We ran r2SCAN with semicore states on an O atom (bonded to 2 Ga and 1 Zn at 1.81 to 1.90 Å) in In-Ga-Zn oxide (amorphous, 1:2:1 metal atomic ratio) (defect-free, melt-quenched sample 8) (remark: such values missed their lab check; a learned potential made the glass) and found that its ¹⁷O quadrupolar coupling constant C_Q is 5.66 MHz. We ran CCSD(T)//ωB97X-D3(BJ) on gaseous SeH(NHtBu) (name: (tert-butylamido)hydridoselenium) (remark: not checked against measurements) and found that its IP_vert is 8.91 eV, its EA_ad (anion is a loosely bound fragment complex) is 0.39 eV and its anion VDE (anion is a weakly bound complex of fragments) is 2.62 eV. When interstitial C in monoclinic ZrO2 in P21/c (net spin 1 μB at charge +1 and 0 μB at charge 0) is calculated with HISS (remark: one charge is never the lowest (negative U); the host also self-traps holes; such values missed their lab check), the vertical photoluminescence energy for hole capture at charge 0 is 2.81 eV and the optical ionization energy (vertical) for hole detrapping from charge +1 is 5.81 eV. When the reaction Ru(cod)(CO)3* + O* → Ru(CO)3* + cyclo[CH(O)CH2CH2CHCHCH2CH2CH]* on Ru(0001) precovered with 7.5 O per nm² (1.59 nm² cell, cod: 1,5-cyclooctadiene) is calculated with harmonic transition-state theory on optB88-vdW//rev-vdW-DF2 (remark: the same calculation in rev-vdW-DF2 missed its lab check on clean surfaces' barriers; a ligand is bound by another atom than usual; the barrier may be far too high, as the path may not begin at the reactant's lowest pose; the path's real top is probably higher; only an estimate, as no saddle converged; may be too fast, as any rise to the separated fragments isn't counted), the log10 of the forward rate constant in site⁻¹ s⁻¹ at 200 °C and unit coverages is -21.0, the log10 of the forward rate constant in site⁻¹ s⁻¹ at 300 °C and unit coverages is -14.6 and the log10 of the forward rate constant in site⁻¹ s⁻¹ at 400 °C and unit coverages is -10.0. We ran G0W0@ωB97X-D3(BJ)//ωB97X-D3(BJ) on gaseous NbCl4(NHtBu) (name: (tert-butylamido)tetrachloroniobium) (remark: not checked against measurements) and found that its binding energy of occupied level 1 counted down from the HOMO, degenerate levels counted once is 10.2 eV, its binding energy of occupied level 2 counted down from the HOMO, degenerate levels counted once is 10.5 eV, its binding energy of occupied level 3 counted down from the HOMO, degenerate levels counted once is 11.1 eV, its binding energy of occupied level 4 counted down from the HOMO, degenerate levels counted once is 11.8 eV, its binding energy of occupied level 5 counted down from the HOMO, degenerate levels counted once is 12.1 eV and its binding energy of occupied level 6 counted down from the HOMO, degenerate levels counted once is 12.6 eV. When an O atom (bonded to 4 Zn; 3.58 Å from the defect) at interstitial H (charge -1; as a hydroxyl; nearest metals Zn at 2.5 Å, Ga at 2.5 Å, Zn at 2.6 Å, Zn at 2.7 Å and Zn at 3.0 Å) in amorphous Ga-Zn-O with Ga:Zn = 1:2 is calculated with LAK on r2SCAN geometries (remark: such values missed their lab check; a learned potential made the glass; metals trap two of the electrons, and in HSE06 such forms are almost never as stable as charge +1; includes a lasting rearrangement of the glass), the ¹⁷O quadrupolar coupling constant C_Q is -2.50 MHz. We ran r2SCAN+rVV10 on a C atom (in a molecule with no bond to the surface; bonded to 3 H and N; one of 6 alike) of intact adsorbed HfCp(NMe2)3 on Si(100)-(2×1) with one OH and one H coadsorbed on each dimer in a non-alternating arrangement along the row (θ = 0.85 nm⁻²) (remark: the surface is metastable, as it has a lower form) and found that its smallest bonded C–H distance is 1.09 Å, its maximum C–H bond length is 1.10 Å, its carbon–nitrogen bond length is 1.46 Å and its height along the surface normal, measured from the adsorbate-free slab's topmost heavy atom is 2.6 Å. We ran r2SCAN+rVV10 on Nb on In's site in zinc-blende InSb in F-43m and found that its Bader charge on Nb for defect charge state q = +1 is 1.08 e and its Bader charge on Nb for defect charge state q = 0 is 1.00 e. We ran PBEsol on HSE06 geometries on silicon-site iridium (Ir_{Si}) in zincblende SiGe in F-43m, no. 216 (an ordered alloy, charge 0, spin 1/2, about C3v symmetry, nucleus: Ge with 4 Si at 2.40 to 2.41 Å, 6.13 Å from the atom with the most spin, mean of 3 alike) and found that its site spin magnetisation (Voronoi-cell integration) is 0.013 electrons. We ran r2SCAN + one-dimensional multiphonon theory with HSE06 coupling on Re on In's site in bixbyite In2O3 in Ia-3 (on the In site with 6 O neighbours at a mean 2.18 Å, net spin 2 μB at charge +2 and 3 μB at charge +1, in a metastable form at charge +2) (remark: the host also self-traps holes; from an extrapolated curve; the repulsion is overstated; depends on where the coupling is taken; such values missed their lab check badly, and real capture can be far faster) and found that its hole capture cross section by direct multiphonon emission at 300 K for the defect in charge state +1 is 1.3e-21 cm². When hafnium-site rhodium (Rh_{Hf}) in ZrHfO4 in Pc, no. 7 (polar orthorhombic phase, Hf and Zr in alternate (001) planes, charge -2, spin 1/2, about C1 symmetry, nucleus: Zr with 7 O at 1.96 to 2.29 Å, 3.49 Å from the atom with the most spin) is calculated with r2SCAN on HSE06 geometries (remark: hardly checked against measurements for such a metal; the isotropic part is numerically unsure by about 3 MHz; the isotropic part lacks core polarization; in a test radical the isotropic part was over 25% off the all-electron value), the ⁹¹Zr isotropic hyperfine coupling constant is 1.47 MHz. We ran PBE0-D3(BJ)/SMD//B3LYP-D4 on hydrolytic Si–O cleavage facilitated by aqueous F⁻ in a SiF3-OSi(OH)3 cluster representing SiO2 (3 additional explicit water molecules, 1 M etchant, associative mechanism) (remark: this method missed its lab check) and found that its free energy of the product complex with respect to the isolated reactants at 25 °C is -21.0 kJ mol⁻¹. When zinc-site antimony (Sb_{Zn}) in ZnO (net spin moment: 0 μB for charge +3, 1 μB for charge +2, metastable defect configuration for charge +2) is calculated with HSE06 (remark: one charge is never the lowest (negative U); from an extrapolated curve; such values missed their lab check), the lattice relaxation energy in charge state +2, starting from the relaxed structure of charge state +3 is 0.67 eV and the Huang–Rhys factor S for relaxation in charge state +2 from the geometry of charge state +3 is 15. When the step in which adsorbed TiCl2 and adsorbed H react to give adsorbed TiCl and adsorbed HCl on Si/Ti-terminated Ti5Si3(0001) is calculated with rev-vdW-DF2 (remark: this method missed its lab check; the program warned about an electronic state; the path's real top is probably higher; probably too high; only an estimate, as no saddle converged), the activation energy relative to the separately adsorbed reactants is 3.67 eV. We ran r²SCAN on B on Si's site next to interstitial Cu in α-quartz SiO2 in P3221 (charge 0) and found that its average partial charge from Bader analysis of 2 oxygen atoms 1.2 Å away from the defect center is -1.58 e, its O Bader charge (one atom, 2.3 Å from the defect center) is -1.62 e, its O Bader charge (one atom, 2.5 Å from the defect center) is -1.62 e, its Si Bader charge (one atom, 2.7 Å from the defect center) is 3.25 e, its Si Bader charge (one atom, 2.8 Å from the defect center) is 3.25 e and its O Bader charge (one atom, 3.1 Å from the defect center) is -1.64 e. We ran rev-vdW-DF2 on the band of the umbrella of CH3 bonded to Pt (the lower in wavenumber of 2 such; 2 modes per cell) at the reacting site after the step Pt(MeCp)Me3 → C9H15Pt* + H* (Pt(MeCp)Me3 dissociates at a C-H bond of the ring's methyl) on Ir(111) with 0.25 ML of O in fcc hollows, (2×2) (slab model with a cell area of 1.0 nm²) (remark: such values missed their lab check in r2SCAN+rVV10; the product may have lower forms) and found that its harmonic vibrational frequency (intensity-weighted average) is 1204 cm⁻¹. When the aqueous-phase oxidation of Si(SiH3)(OH)2-SiH3 (a model cluster for silicon) by ClO⁻ at the Si-Si bond (3 extra explicit waters, c(etchant) = 1 mol/L, oxidation in one step) is calculated with LC-ωPBE-D3(BJ)/SMD//B3LYP-D4 (remark: this method missed its lab check), the complexation free energy at 25 °C (reactant complex minus separated reactants) is 14.9 kJ mol⁻¹, the Gibbs energy of the transition state relative to the separated reactants (2 Si-O bonds form, Si-Si breaks and O-Cl breaks, 25 °C) is 48.2 kJ/mol and the free energy of the product complex with respect to the isolated reactants at 25 °C is -503.3 kJ mol⁻¹. When the reaction Ru(acac)3* → Ru(CH3C(O)CC(CH3)O)(acac)2* + H* on Al-terminated RuAl(100) precovered with 22.3 Ru per nm² (1.61 nm² cell, acac: acetylacetonate) is calculated with optB88-vdW//rev-vdW-DF2 (remark: the same calculation in rev-vdW-DF2 missed its lab check on clean surfaces' barriers; the search may have missed a lower arrangement of the layer; it binds differently on the clean surface), the ETS(covered) − ETS(clean), both relative to the gas phase is -4.22 eV. We ran r2SCAN ΔSCF on r2SCAN+rVV10 geometries on a W atom (in F6W; bonded to 6 F, and to O of the surface) of reacted WF6 (turned into F6OW (with O from the slab, on Al)) on AlN(10-10), with one OH on each top Al and one H on each top N (coverage 1.08 per nm²) (remark: not checked against measurements; the surface is metastable, as it has a lower form; other products may be lower; less sure, as electrons probably drifted into a level that the hole pulls down; less sure for a transition metal in a compound) and found that its XPS chemical shift of W 4f7/2 vs. W bonded to 6 F in WF6(g) is -3.69 eV and its final-state effect on the W 4f7/2 core-electron binding energy shift from W bonded to 6 F in gaseous WF6 is -1.56 eV. We ran rev-vdW-DF2 on the reaction CH2CCHNCH* → CH2CCHN* + CH* on Al/Cu-terminated θ-CuAl2(101) (remark: the surface itself rearranges) and found that its C–N distance in the transition state, breaking bond is 2.10 Å, its absolute value of the transition-state imaginary frequency, frozen slab is 142 cm⁻¹, its net Bader charge of the adsorbate at the transition state is -3.35 e and its ΔZPE‡ (forward) is -0.12 eV. We ran HSE06 on N on O's site with added H near the interface of amorphous Al2O3 on amorphous InGaZnO4 (0.2 Å into the amorphous InGaZnO4 from interface 1) (remark: one site in one model; the passivant doesn't stay bonded at the defect; its depth differs with its charge) and found that its M_tot (spin) for charge state +5 is 1 μB and its largest Hirshfeld atomic magnetic moment, on N, in charge state +5 is 0.55 μB. When polar orthorhombic (Pca21) Hf0.25Zr0.75O2 with Gd on 6.25% of the cation sites and compensating vacancies on 1.56% of the O sites (unstressed, disorder represented by a single Zr23Hf7Gd2O63 quasirandom cell) is calculated with PBEsol (remark: not checked against measurements), the K_VRH is 203 GPa and the Hill-averaged shear modulus is 96 GPa. We ran RPBE//rev-vdW-DF2 on the reaction 1/2 [RhCl(CO)2]2(g) + 1/2 SiH4(g) → Rh(s) + 1/2 SiCl2(g) + 2 CO(g) + H2(g) (remark: this method missed its lab check, putting depositions too far uphill) and found that its Gibbs free energy of reaction at 200 °C and 1 bar partial pressure of each gas is -0.14 eV. We ran HISS + one-dimensional multiphonon theory with HSE06 coupling on Al on C's site in 4H-SiC in P63mc (on the quasi-cubic site of C, net spin 2 μB at charge +3 and 1 μB at charge +2) (remark: the spin is unsure; the same atoms are lower as another defect; the repulsion is overstated; such values missed their lab check badly, and real capture can be far faster) and found that its hole capture cross section by direct multiphonon emission at 300 K for the defect in charge state +2 is 4.3e-20 cm².